Calculations on gaseous Ga(NCO)⁻ (doublet, anion of: (isocyanato)gallium) with ωB97X-D3(BJ) yield a ZPE correction of 0.328 eV, an ω_min (harmonic) of 8 cm⁻¹ and a highest harmonic frequency of 2299 cm⁻¹.
Calculations on gaseous Ag(PF3)⁺ (singlet, cation of: (trifluorophosphine)silver) with ωB97X-D3(BJ) yield a ZPE correction of 0.286 eV, an ω_min (harmonic) of 125 cm⁻¹ and a highest harmonic frequency of 1007 cm⁻¹.
With ωB97X-D3(BJ), we obtain for gaseous SnH2⁺ (doublet, in loosely held pieces, cation of: tin dihydride) a ZPE correction of 0.324 eV.
Calculations on gaseous CuCl(vtms) (name: chloro(vinyltrimethylsilane)copper) with ωB97X-D3(BJ) yield a ZPE correction of 4.281 eV.
With ωB97X-D3(BJ), we obtain for gaseous InMe2(NCO)⁻ (doublet, anion of: (isocyanato)dimethylindium) a ZPE correction of 2.233 eV.
With ωB97X-D3(BJ), we obtain for gaseous SH(OEt)⁺ (doublet, cation of: ethoxohydridosulfur) a ZPE correction of 2.184 eV.
With ωB97X-D3(BJ), we obtain for gaseous GeMe(NH2) (name: amido(methyl)germanium) a ZPE correction of 1.680 eV, an ω_min (harmonic) of 39 cm⁻¹ and a highest harmonic frequency of 3702 cm⁻¹.
With ωB97X-D3(BJ), we obtain for gaseous Al(vinyl)⁻ (doublet, anion of: vinylaluminium) (remark: more diffuse functions might bind the anion more; the ion is at best metastable) a ZPE correction of 1.072 eV, an ω_min (harmonic) of 171 cm⁻¹ and a highest harmonic frequency of 3134 cm⁻¹.
Calculations on gaseous Ge(vinyl)2⁺ (doublet, cation of: divinylgermanium) with ωB97X-D3(BJ) yield a ZPE correction of 2.301 eV.
With ωB97X-D3(BJ), we obtain for gaseous TiO(OH)2⁺ (doublet, cation of: dihydroxooxotitanium) a ZPE correction of 0.774 eV, an ω_min (harmonic) of 120 cm⁻¹ and a highest harmonic frequency of 3847 cm⁻¹.
With ωB97X-D3(BJ), we obtain for gaseous SnCl3⁺ (singlet, cation of: tin trichloride) a ZPE correction of 0.105 eV.
With ωB97X-D3(BJ), we obtain for gaseous Co2(CO)8⁻ (doublet, rearranged, anion of: dicobalt octacarbonyl) a ZPE correction of 1.766 eV.
Calculations on gaseous SnMe3(OSiMe3) (name: trimethyl(trimethylsiloxo)tin) with ωB97X-D3(BJ) yield a ZPE correction of 6.115 eV.
Calculations on gaseous BCl2(NEt2)⁺ (doublet, cation of: dichloro(diethylamino)borane) with ωB97X-D3(BJ) yield a ZPE correction of 4.007 eV.
With ωB97X-D3(BJ), we obtain for gaseous SbI2⁻ (triplet, anion of: antimony diiodide) (remark: a ground state's spin is unsure) a ZPE correction of 0.017 eV.
Calculations on gaseous GaMe(Me-amd)⁺ (singlet, cation of: (N,N'-dimethylacetamidinato)(methyl)gallium) with ωB97X-D3(BJ) yield a ZPE correction of 4.604 eV.